formula & case & theory & remark & onset of the O K-edge absorption (where the cross-section reaches 0.25 Mb) [eV] & centroid of the O K-edge absorption (over 528 to 548 eV) [eV] & peak energy of the O K-edge absorption (1st of 3 peaks) [eV] & peak energy of the O K-edge absorption (2nd of 3 peaks) [eV] & peak energy of the O K-edge absorption (3rd of 3 peaks) [eV] \\
\hline
underdense amorphous InGaZnO4 of density 5.53 g/cm³ & O atom (neighbours Ga at 1.80 Å (which has 4 O), Zn at 1.99 Å (4 O), In at 2.17 Å (5 O)), no defects, quench #4, broadening = 1 eV, energy calibrated to expt. ZnO peak & r2SCAN with half a core hole & such values missed their lab check; a learned potential made the glass & 531.65 & 538.90 & 534.2 & 535.9 & 539.3 \\